Within transition-state theory on ωB97M-V//r²SCAN+rVV10, the reaction C6H6N* + H2O → aniline + OH* at a full inhibitor layer of aniline (bound by aniline + OH* → C6H6N* + H2O; 4.2 per nm²) on a-HfO2 (6.7 OH/nm²) (A = 1.19 nm², P = 10 Pa) (remark: r2SCAN+rVV10 missed its lab check on layers' densities and losses; one patch of a glass that a learned potential made) is found to have a log10 of the rate constant of desorption of the gaseous product in s⁻¹ (250 °C) of 13.0.
Within transition-state theory on optB88-vdW//r²SCAN+rVV10, the reaction O-H* + AsH3 → O-AsH2* + H2 (with that O pulled off the surface in the product's settled form, so that the unit has no bond to the surface) on a-Al2O3 (7.2 OH/nm²) (A = 1.11 nm², P = 10 Pa) (remark: not checked against measurements; a product has no bond to the surface, and might desorb; includes a surface proton's move; one patch of a glass that a learned potential made; the slab has a lower form) is found to have a log10 of the rate constant of desorption of the gaseous product in s⁻¹ (250 °C) of 12.9.
The reaction [C4H10O2Si]H* + Ru(EtCp)2 → [C4H10O2Si]Ru(EtCp)* + EtCpH (Ru(EtCp)2 = bis(ethylcyclopentadienyl)ruthenium) at a full inhibitor layer of butyltrihydroxysilane (bound by Si(nBu)(OH)3 + H* → SiC4H11O2* + H2O; 2.8 per nm²), less one molecule per cell, on amorphous SiO2 with 4.1 OH per nm² (1.45 nm² cell, gas at 10 Pa) was studied in transition-state theory on ωB97M-V//r²SCAN+rVV10 (remark: not checked against measurements; one patch of a glass that a learned potential made; the separated products may be too high; the slab has a lower form; with estimated vibrations), where its log10 of the rate constant of desorption of the gaseous product in s⁻¹ (250 °C) equals 6.9.
Within transition-state theory on r²SCAN+rVV10, the reaction C8H20NSi* + H2O → SiMe2(nBu)(NMe2) + OH* at a full inhibitor layer of butyl(dimethylamino)dimethylsilane (bound by SiMe2(nBu)(NMe2) → SiC8H20N* + ½ H2; 1.3 per nm²) on Cu(111) (clean surface) (A = 1.48 nm², P = 10 Pa) (remark: this method missed its lab check on layers' densities and losses) is found to have a log10 of the rate constant of desorption of the gaseous product in s⁻¹ (250 °C) of 7.6 and a log10 of the reaction probability per collision (250 °C) of -10.3.
The reaction [C6H6N]* + Mo(PhEt)2 → [C6H6N]Mo(PhEt)* + PhEt (Mo(PhEt)2 = bis(ethylbenzene)molybdenum) at a full inhibitor layer of aniline (bound by aniline → C6H6N* + ½ H2; 4.5 per nm²), less one molecule per cell, on pristine (100) surface of TiN (A = 1.78 nm², P = 10 Pa) was studied in transition-state theory on optB88-vdW//r²SCAN+rVV10 (remark: not checked against measurements; with estimated vibrations), where its log10 of the rate constant of desorption of the gaseous product in s⁻¹ (250 °C) equals 10.5.
Within transition-state theory on rev-vdW-DF2//r²SCAN+rVV10, the reaction [C6H5N]H* + Hf(OtBu)4 → [C6H5N]Hf(OtBu)3* + tBuOH (Hf(OtBu)4 = tetrakis(tert-butoxo)hafnium) at a full inhibitor layer of aniline (bound by aniline → C6H6N* + ½ H2; 1.9 per nm²) on bare Ru(0001) (1.57 nm² cell, gas at 10 Pa) (remark: not checked against measurements; with estimated vibrations) is found to have a log10 of the rate constant of desorption of the gaseous product in s⁻¹ (250 °C) of 11.0 and a log10 of the reaction probability per collision (250 °C) of -5.4.